Calculated properties

Hg3AlAsSF4 in P3m1 by r2SCAN+rVV10 => ΔH_f -1.9 eV atom⁻¹